PBE run on GeSbTi in P4/nmm, point defect Geᵢ⁰, 24 atoms/cell finished: near-Fermi-level density of states (DOS, window half-width ≈ 0.4 eV) = 0.369 states/eV per atom
r2SCAN run on CoAgCu in P3m1 (remark: not the ground state) finished: near-Fermi-level density of states (DOS, window half-width ≈ 0.4 eV) = 0.579 states/eV per atom, spin polarization near the Fermi level = -54.89 %, largest local magnetic moment (spin contribution) = 1.999 Bohr magnetons
PBEsol run on Ba₂Cu₃O₇Y in Pmmm, point defect N_O (site 2 of 4), with 7.14% nitrogen (remark: doubtful: the average over energy may be far from the value at the Fermi level itself, and can even change the other way) finished: near-Fermi-level density of states (DOS, window half-width ≈ 0.4 eV) = 0.441 states/eV per atom
PBE run on Li2Zn in Cm, neutral Li vacancy (site 2 of 2), 27-atom cell finished: near-Fermi-level density of states (DOS, window half-width ≈ 0.4 eV) = 0.390 states/eV per atom
rev-vdW-DF2 run on lautite (CuAsS) in Pnma, Si substituting for As, 1 in 8 finished: near-Fermi-level density of states (DOS, window half-width ≈ 0.4 eV) = 0.193 states/eV per atom
r2SCAN run on ThCu2H2 in P6/mmm, neutral Th vacancy, 30-atom cell finished: near-Fermi-level density of states (DOS, window half-width ≈ 0.4 eV) = 0.374 states/eV per atom
PBE run on CGa₂O in P3m1 finished: near-Fermi-level density of states (DOS, window half-width ≈ 0.4 eV) = 0.098 states/eV per atom
revTPSS run on C₂NbSi in P3m1 finished: near-Fermi-level density of states (DOS, window half-width ≈ 0.4 eV) = 0.354 states/eV per atom
r2SCAN run on Al₂As₃Ga₄N₃ in P3m1, point defect Zn_Ga (site 3 of 4), substitution level 1/12 finished: near-Fermi-level density of states (DOS, window half-width ≈ 0.4 eV) = 0.073 states/eV per atom
PBEsol run on IrO₂ in P4₂/mnm, point defect Fe_Ir, substitution level 1/8 finished: near-Fermi-level density of states (DOS, window half-width ≈ 0.4 eV) = 0.490 states/eV per atom, spin polarization near the Fermi level = -3.47 %, total magnetization of the cell = 0.970 Bohr magnetons, largest local magnetic moment (spin contribution) = 0.968 Bohr magnetons
r2SCAN+rVV10 run on C14 Al₂Hf (remark: doubtful: the average over energy may be far from the value at the Fermi level itself, and can even change the other way) finished: near-Fermi-level density of states (DOS, window half-width ≈ 0.4 eV) = 0.317 states/eV per atom
PBE+D3(BJ) run on tetragonal Bi₂Pd, point defect Bi_Pd⁰, 27 atoms/cell finished: near-Fermi-level density of states (DOS, window half-width ≈ 0.4 eV) = 0.436 states/eV per atom
rev-vdW-DF2 run on TiMoS4 in P-6m2 finished: near-Fermi-level density of states (DOS, window half-width ≈ 0.4 eV) = 0.214 states/eV per atom
PBEsol run on B₂InV₂ in Cmmm finished: near-Fermi-level density of states (DOS, window half-width ≈ 0.4 eV) = 0.799 states/eV per atom
PBEsol run on HfN₆Ti₃Zr₂ in C2/m finished: near-Fermi-level density of states (DOS, window half-width ≈ 0.4 eV) = 0.377 states/eV per atom
PBEsol run on MnCoB2 in I-4m2 finished: near-Fermi-level density of states (DOS, window half-width ≈ 0.4 eV) = 0.626 states/eV per atom, spin polarization near the Fermi level = 24.42 %, largest local magnetic moment (spin contribution) = 1.433 Bohr magnetons
LDA run on In₄NSb₃ in Amm2, point defect Si_Sb (site 2 of 2), with 16.7% silicon finished: near-Fermi-level density of states (DOS, window half-width ≈ 0.4 eV) = 0.350 states/eV per atom
PBEsol run on Ge₃Ti₅ in P6₃/mcm, point defect V_Ge⁰, 32 atoms/cell finished: near-Fermi-level density of states (DOS, window half-width ≈ 0.4 eV) = 0.868 states/eV per atom
PBEsol run on TiCo in Pm-3m, Zr substituting for Ti, 1 in 16 finished: near-Fermi-level density of states (DOS, window half-width ≈ 0.4 eV) = 1.069 states/eV per atom, spin polarization near the Fermi level = 12.47 %, total magnetization of the cell = 10.49 Bohr magnetons, largest local magnetic moment (spin contribution) = 0.687 Bohr magnetons
PBE+D3(BJ) run on Pt₃S₂Se₄ in C2/m, point defect Se_S⁰, 27 atoms/cell (remark: doubtful) finished: near-Fermi-level density of states (DOS, window half-width ≈ 0.4 eV) = 0.230 states/eV per atom
PBEsol run on CNbTa in P3m1, point defect Pb_Ta, with 16.7% lead finished: near-Fermi-level density of states (DOS, window half-width ≈ 0.4 eV) = 0.369 states/eV per atom
LAK run on Li2PtOsO6 in R-3, Ta substituting for Os, 1 in 4 finished: near-Fermi-level density of states (DOS, window half-width ≈ 0.4 eV) = 0.341 states/eV per atom
PBEsol run on LaPt2Si2 in P4/nmm finished: near-Fermi-level density of states (DOS, window half-width ≈ 0.4 eV) = 0.488 states/eV per atom
LAK run on AlCoNbTa in F-43m, point defect Mn_Nb, substitution level 1/8 finished: near-Fermi-level density of states (DOS, window half-width ≈ 0.4 eV) = 0.562 states/eV per atom, spin polarization near the Fermi level = -13.67 %, total magnetization of the cell = 24.36 Bohr magnetons, largest local magnetic moment (spin contribution) = 1.697 Bohr magnetons
r2SCAN+rVV10 run on GeMoSi in I4mm, point defect Sb_Ge, substitution level 1/9 finished: near-Fermi-level density of states (DOS, window half-width ≈ 0.4 eV) = 0.165 states/eV per atom
r2SCAN+D3(BJ) run on Au₃BaGa₂ in P-3m1 finished: near-Fermi-level density of states (DOS, window half-width ≈ 0.4 eV) = 0.380 states/eV per atom
PBE run on Nb5C2N3 in P-6m2 finished: near-Fermi-level density of states (DOS, window half-width ≈ 0.4 eV) = 0.426 states/eV per atom
rev-vdW-DF2 run on AlB2-type B₂Nb in P6/mmm, point defect Ta_Nb, +1.2% (0001) epitaxial strain, dopant fraction 1/8 finished: near-Fermi-level density of states (DOS, window half-width ≈ 0.4 eV) = 0.316 states/eV per atom
PBEsol run on Na2Mn2CS in P4mm, neutral C-on-S antisite, 24-atom cell finished: near-Fermi-level density of states (DOS, window half-width ≈ 0.4 eV) = 0.630 states/eV per atom, spin polarization near the Fermi level = -20.51 %, total magnetization of the cell = 10.01 Bohr magnetons, largest local magnetic moment (spin contribution) = 1.339 Bohr magnetons
PBEsol run on GeSi2C2Sn in P3m1, P substituting for C (site 1 of 4), 1 in 12 finished: near-Fermi-level density of states (DOS, window half-width ≈ 0.4 eV) = 0.160 states/eV per atom
r2SCAN run on Nb3VN4 in P-6m2 finished: near-Fermi-level density of states (DOS, window half-width ≈ 0.4 eV) = 0.255 states/eV per atom
PBEsol run on CGe₂Si₃ in Cm, point defect As_Ge (site 4 of 4), with 8.33% arsenic finished: near-Fermi-level density of states (DOS, window half-width ≈ 0.4 eV) = 0.130 states/eV per atom